Computed values

At the r²SCAN+D3(BJ) level, AsCl$_{3}$ [P2$_{1}$2$_{1}$2$_{1}$] (-1% strain applied along the [001] axis) shows a maximum distance from Cl to its first-shell neighbors of 2.198 Å and a mean lateral strain ε$_{lat}$ of 0.261 %.
Measurements on Y2O3 (cubic, Ia-3) at ambient pressure find a band gap of 5.6 eV. At the PBE0 level, A-type Y2O3 [P-3m1] (at 2.5 GPa) shows a computed minimum direct band gap of 6.749 eV.
At the DFT-PBEsol level, cubic perovskite CsCdF3 (+2% biaxial strain in the (001) plane) shows a strain energy of 4.462 meV/atom and a half-trace of the in-plane stress tensor (compression negative) of 2.235 GPa.
According to LAK, GaAlAs2 [P3m1] has an orientationally averaged effective hole mass (harmonic average) of 0.227 m0.